Ti<sub>4</sub>CdB<sub>6</sub> (P-6m2), (0001)-oriented surface
functional: r2SCAN
surface energy: 1.6 J/m2

ScNi<sub>4</sub>P<sub>2</sub> (P4<sub>2</sub>/mnm), (110)-oriented surface, no spin
functional: r2SCAN
surface energy: 2.0 J/m2